DFT results

Calculations on the aqueous cleavage of the Si-Ge bond of Si(GeH3)2(OH)-GeH3 (a cluster model of SiGe) by acid hydrolysis with H3O⁺ (3 further explicit waters, etchant at 1 mol/L, direct path with no adduct) with ωB97M-V/SMD//B3LYP-D4 (remark: this method missed its lab check; probably too high, as the hydronium must stay beside the bond; ωB97M-V's barriers for Ge and SiGe are far above those from measured etch rates) yield an effective activation Gibbs energy at 25 °C (maximum rise above the lowest preceding minimum, reactants included) of 138.9 kJ mol⁻¹, a decadic logarithm of the Eyring–Polanyi rate per bond in s⁻¹ at 25 °C with etchant at 1 mol dm⁻³ of -11.5 and a log_10 of the per-bond second-order Eyring rate constant (M⁻¹ s⁻¹) at 25 °C in the dilute limit of -11.5.

With ωB97M-V/C-PCM//B3LYP-D4, we obtain for the aqueous cleavage of the Ge-Ge bond of Ge(OH)2-Ge on an edge of a ten-atom cage cut from germanium and capped with H, as on a (100) face (a cluster model of germanium) by F⁻ (associative pathway, 3 additional explicit waters, etchant concentration 1 mol/L) (remark: this method missed its lab check; ωB97M-V's barriers for Ge and SiGe are far above those from measured etch rates) an effective activation Gibbs energy at 25 °C (maximum rise above the lowest preceding minimum, reactants included) of 105.1 kJ mol⁻¹ and a decadic logarithm of the Eyring–Polanyi rate per bond in s⁻¹ at 25 °C with etchant at 1 mol dm⁻³ of -5.6.

With LC-ωPBE-D3(BJ)/SMD//B3LYP-D4, we obtain for the oxidative attack of HO2⁻ on the Si–Si bond of the SiH2(OH)–SiF3 cluster model of Si in water (pathway other than the lowest located, oxidation via two or more elementary steps, 3 additional waters treated explicitly, 1 molar etchant) (remark: this method missed its lab check) an effective activation Gibbs energy at 25 °C (maximum rise above the lowest preceding minimum, reactants included) of 67.0 kJ mol⁻¹.

Calculations on the Si–O bond-breaking step in the wet etching of SiO2 (modeled by the Si(OSiH3)(OH)F-OSiH3 cluster) by aqueous HF with H3PO4 (3 extra explicit H2O, [preassociated etchant] = 1 M, associative mechanism) with r2SCAN-D4/SMD//B3LYP-D4 (remark: this method missed its lab check) yield an effective activation Gibbs energy at 25 °C (maximum rise above the lowest preceding minimum, reactants included) of 34.8 kJ mol⁻¹ and a log₁₀(k_TST/s⁻¹) per bond (25 °C, [preassociated etchant] = 1 M) of 6.7.